Computed values

At the DFT-r2SCAN level, an O atom (bonded to 1 Ga and 2 Zn; 2.92 Å from the defect) at interstitial H (charge -1; as H on metal; nearest metals Zn at 1.7 Å, Zn at 1.7 Å, Ga at 2.8 Å, Zn at 3.4 Å and Ga at 3.5 Å) in amorphous InGaZnO4 (remark: such values missed their lab check; a learned potential made the glass; usually not the lowest form at this charge; includes a lasting rearrangement of the glass) shows a ¹⁷O quadrupole coupling C_Q (eQV_zz/h) of 2.64 MHz and a quadrupolar asymmetry of 0.11.